DFT results

We ran HSE06 + one-dimensional multiphonon theory on a C_Si-V_Ge pair in zinc blende Si₀.₅Ge₀.₅ (F4̄3m) (an ordered alloy, net spin 1 μB at charge -1 and 0 μB at charge -2) (remark: the same atoms are lower as another defect; from an extrapolated curve; other routes probably dominate; such values missed their lab check badly, and real capture can be far faster) and found that its direct multiphonon capture cross-section at 300 K (hole capture at charge -2) is 1.6e-20 cm², its direct multiphonon capture cross-section at 150 K (hole capture at charge -2) is 4.9e-23 cm², its direct multiphonon capture cross-section at 450 K (hole capture at charge -2) is 6.6e-19 cm², its direct multiphonon capture coefficient at 300 K (hole capture at charge -2) is 2.7e-13 cm³/s and its activation energy of the capture cross-section near 300 K (hole capture at charge -2) is 0.24 eV.

We ran HSE06 + one-dimensional multiphonon theory on a B_Si-Si_N pair in beta-silicon nitride (on the N site with 3 Si neighbours at a mean 1.73 Å, net spin 1 μB at charge +1 and 0 μB at charge 0) (remark: the same atoms are lower as another defect; such values missed their lab check badly, and real capture can be far faster) and found that its direct multiphonon capture cross-section at 300 K (hole capture at charge 0) is 1.4e-17 cm², its direct multiphonon capture cross-section at 150 K (hole capture at charge 0) is 1.8e-17 cm², its direct multiphonon capture cross-section at 450 K (hole capture at charge 0) is 1.4e-17 cm², its direct multiphonon capture coefficient at 300 K (hole capture at charge 0) is 1.6e-10 cm³/s and its activation energy of the capture cross-section near 300 K (hole capture at charge 0) is 0.00 eV.

When N on O's site next to a vacancy of O in monoclinic HfO2 (P21/c) (on the O site with 4 Hf neighbours at a mean 2.20 Å and the O site with 3 Hf neighbours at a mean 2.08 Å, net spin 0 μB at charge +1 and 1 μB at charge 0) is calculated with r2SCAN + one-dimensional multiphonon theory with HSE06 coupling (remark: from an extrapolated curve; other routes probably dominate; such values missed their lab check badly, and real capture can be far faster), the direct multiphonon capture cross-section at 300 K (electron capture at charge +1) is 3.9e-15 cm².

When a Sb_Si-Cᵢ pair in silicon (Si) (net spin 1 μB at charge 0 and 0 μB at charge -1) is calculated with r2SCAN + one-dimensional multiphonon theory with HSE06 coupling (remark: one charge would lose its carrier to a band; such values missed their lab check badly, and real capture can be far faster), the direct multiphonon capture cross-section at 300 K (electron capture at charge 0) is 1.6e-15 cm².

When a Sb_Ga center in gallium antimonide (GaSb) (net spin 0 μB at charge +2 and 1 μB at charge +1) is calculated with r2SCAN + one-dimensional multiphonon theory with HSE06 coupling (remark: from an extrapolated curve; other routes probably dominate; such values missed their lab check badly, and real capture can be far faster), the direct multiphonon capture cross-section at 300 K (electron capture at charge +2) is 9.1e-16 cm².

We ran DD-r2SCAN + one-dimensional multiphonon theory with HSE06 coupling on Ir on Zr's site in monoclinic ZrO2 (P21/c) (net spin 1 μB at charge -2 and 0 μB at charge -3) (remark: one charge is never the lowest (negative U); such values missed their lab check badly, and real capture can be far faster) and found that its direct multiphonon capture cross-section at 300 K (electron capture at charge -2) is 1.3e-19 cm².

We ran HSE06 + one-dimensional multiphonon theory on a Ru_Cd center in cadmium telluride (CdTe) (net spin 3 μB at charge +1 and 4 μB at charge 0, in a metastable form at charge +1) (remark: a lower electronic state was found; from an extrapolated curve; near or past the s-wave limit, so it only shows fast capture; such values missed their lab check badly, and real capture can be far faster) and found that its direct multiphonon capture cross-section at 300 K (hole capture at charge 0) is 5.3e-14 cm², its direct multiphonon capture cross-section at 150 K (hole capture at charge 0) is 8.2e-14 cm², its direct multiphonon capture cross-section at 450 K (hole capture at charge 0) is 3.9e-14 cm², its direct multiphonon capture coefficient at 300 K (hole capture at charge 0) is 7e-07 cm³/s and its activation energy of the capture cross-section near 300 K (hole capture at charge 0) is -0.02 eV.

We ran r2SCAN + one-dimensional multiphonon theory with HSE06 coupling on an Os_Mg center in magnesium oxide (MgO) (net spin 0 μB at charge 0 and 1 μB at charge -1) (remark: from an extrapolated curve; such values missed their lab check badly, and real capture can be far faster) and found that its direct multiphonon capture cross-section at 300 K (electron capture at charge 0) is 1.6e-20 cm².

When interstitial O in wurtzite AlN (P63mc) (net spin 0 μB at charge 0 and 1 μB at charge -1) is calculated with r2SCAN + one-dimensional multiphonon theory with HSE06 coupling (remark: one charge is never the lowest (negative U); the carrier changes its orbital on the way; one vibration describes it poorly; from an extrapolated curve; such values missed their lab check badly, and real capture can be far faster), the direct multiphonon capture cross-section at 300 K (electron capture at charge 0) is 8.4e-23 cm².

We ran HISS + one-dimensional multiphonon theory with HSE06 coupling on a N_C-Hᵢ pair in cubic diamond (carbon) (net spin 1 μB at charge +1 and 0 μB at charge 0) (remark: such values missed their lab check badly, and real capture can be far faster) and found that its direct multiphonon capture cross-section at 300 K (hole capture at charge 0) is 1.3e-16 cm².

We ran r2SCAN + one-dimensional multiphonon theory with HSE06 coupling on Hf on La's site in hexagonal La2O3 (P-3m1) (net spin 1 μB at charge 0 and 0 μB at charge -1, in a metastable form at charge 0) (remark: one charge is never the lowest (negative U); such values missed their lab check badly, and real capture can be far faster) and found that its direct multiphonon capture cross-section at 300 K (electron capture at charge 0) is 1.8e-15 cm².

We ran DD-r2SCAN + one-dimensional multiphonon theory with HSE06 coupling on a Pt_Al center in alpha-alumina (R3̄c) (net spin 1 μB at charge +2 and 0 μB at charge +1) (remark: such values missed their lab check badly, and real capture can be far faster) and found that its direct multiphonon capture cross-section at 300 K (hole capture at charge +1) is 1.5e-17 cm².